Calculations on As on Ti's site in tetragonal BaTiO3 (space group P4mm) with r2SCAN (remark: the perfect host is probably unstable at 0 K) yield a minimum As–O interatomic distance in charge state +1 of 1.77 angstrom, a magnitude of the As displacement from its lattice site for defect charge +1 of 0.03 angstrom, a minimum As–O interatomic distance in charge state -1 of 1.80 angstrom and a magnitude of the As displacement from its lattice site for defect charge -1 of 0.18 angstrom.
With HSE06, we obtain for the C_Si-Hᵢ complex in low quartz (SiO₂) (charge 0, spin 1/2, about C1 symmetry) (remark: this charge is never the stable one) a total net spin on carbon atoms of 0.67 electrons, a total net spin on hydrogen atoms of 0.01 electrons, a total net spin on oxygen atoms of 0.30 electrons and a total net spin on silicon atoms of 0.02 electrons.
Calculations on a Zn atom (bonded to 4 O and 1 H; to 5 O without the defect; 1.92 Å from the defect) at an O vacancy holding one H (charge -1; as H on metal; the missing O was bonded to 1 In and 2 Ga; nearest metals In at 1.6 Å, Ga at 1.7 Å, Ga at 2.0 Å, Zn at 3.4 Å and In at 3.8 Å) in amorphous oxide with a metal composition of In:Ga:Zn = 1:2:1 with HSE06 on r²SCAN geometries (remark: such values missed their lab check; a learned potential made the glass; metals trap two of the electrons, and in HSE06 such forms are almost never as stable as charge +1) yield a ⁶⁷Zn quadrupolar coupling constant C_Q of 30.2 MHz.
Calculations on the reaction [C2H3O2]* + Ru(tmm)(CO)3 → [C2H3O2]Ru(tmm)(CO)2* + CO (Ru(tmm)(CO)3 = tricarbonyl(trimethylenemethane)ruthenium) at a full inhibitor layer of acetic acid (bound by AcOH + OH* → C2H3O2* + H2O; 6.7 per nm²), less one molecule per cell, on amorphous HfO₂ surface bearing 6.7 OH groups per nm² (1.19 nm² cell) with r²SCAN+rVV10 (remark: an unconfirmed saddle; one patch of a glass that a learned potential made) yield a QTAIM charge of the reacting O atom at the transition state of -1.24 e, a QTAIM charge of the reacting Ru atom at the transition state of 0.90 e and a QTAIM charge of the reacting C atom at the transition state of 1.17 e.
With r²SCAN+rVV10, we obtain for the reaction HfCp(NMe2)3 → Hf(C5H5)(NMe2)2* + NMe2* (HfCp(NMe2)3 = (cyclopentadienyl)tris(dimethylamido)hafnium) at a full inhibitor layer of CF3COOH (bound by CF3COOH → C2O2F3* + ½ H2; 6.3 per nm²), less one molecule per cell, on bare Ru(0001) (1.57 nm² cell) (remark: an unconfirmed saddle; the inhibitors move aside, over an unknown barrier) a QTAIM charge of the reacting Ru atom at the transition state of 0.02 e, a QTAIM charge of the reacting Hf atom at the transition state of 2.31 e and a QTAIM charge of the reacting N atom at the transition state of -1.15 e.
With r²SCAN-D4/SMD//B3LYP-D4 with 12 explicit outer waters, we obtain for the reaction [Si(OH)₄] + C₂H₂O₄ ⇌ [Si(C₂HO₄)(OH)₃(H₂O)] in aqueous solution (ligand, in any protonation state: oxalate) (remark: not checked against measurements, and ωB97M-V/SMD's mean absolute error on binding constants is 1.8 log units) a log K_eq at 25 °C of -7.2.
With PBEsol, we obtain for wz-AlN with a cation-site Sc concentration of 33.3% ((0001) film at -1% biaxial strain, one quasi-random Al32Sc16N48 cell) (remark: not checked against measurements) an open-circuit LA velocity along c, v_L^D of 8.69 km/s.
With HSE06 on r²SCAN geometries, we obtain for C on As's site at the As core of the 90° Shockley partial in GaAs (space group F-43m) (Burgers vector 1/6⟨112⟩, line along ⟨110⟩, glide plane (111), core structure: glide set, with the double-period reconstruction, one defect per 16.0 Å of line) (remark: the same calculation in r2SCAN missed its lab check in Si; includes the potential of a charged line, which depends on the cell) a defect–dislocation interaction energy, attraction counted as positive, Fermi energy 0.25 eV above the valence band edge of 0.86 eV and a defect–dislocation interaction energy, attraction counted as positive, Fermi energy 1.11 eV above the valence band edge of 0.86 eV.
With LAK, we obtain for interstitial F in a metal/insulator/metal stack of amorphous SiO₂ between Ru(0001) electrodes, with 1.1 more O per nm² (3.5 Å inside the electrode from interface 2, 10.5×10¹³ per cm²) (remark: one site in one model; only its sign was checked against measurements) a change in electron barrier height, ΔΦ_B,n (positive = higher EWF) of -0.03 eV.
Calculations on gaseous PbS (name: lead monosulfide) with CCSD(T)//ωB97X-D3(BJ) (remark: not checked against measurements) yield a VIE of 9.19 eV, an AIE of 8.87 eV, a vertical first electron affinity of 0.90 eV, an AEA of 1.06 eV and an anion vertical detachment energy of 1.07 eV.
With r²SCAN+rVV10, we obtain for the reaction N-H* + Hf(NMe2)4 → N-Hf(NMe2)3* + HNMe2 (Hf(NMe2)4 = tetrakis(dimethylamido)hafnium) at a full inhibitor layer of 1,2,4-triazole (bound by triazole + NH2* → C2H2N3* + NH3; 3.4 per nm²) on amorphous Si₃N₄ surface with 4.3 NH₂ nm⁻² and 4.3 NH nm⁻² (1.16 nm² cell) (remark: not checked against measurements; its edge-sharing tetrahedra may be unusually reactive; one patch of a glass that a learned potential made; the slab has a lower form) a reaction energy to the adsorbed products, relative to the separated reactants of 0.02 eV and a reaction energy between isolated reactants and isolated products of -0.40 eV.
With r²SCAN+rVV10, we obtain for wz-GaN with a cation-site B concentration of 4.17% ((0001) film at -3% biaxial strain, one quasi-random Ga46B2N48 cell, lowest unconstrained path found for polarization reversal in 48 formula units) (remark: not checked against measurements) a switching barrier E_b of 130.6 meV per formula unit.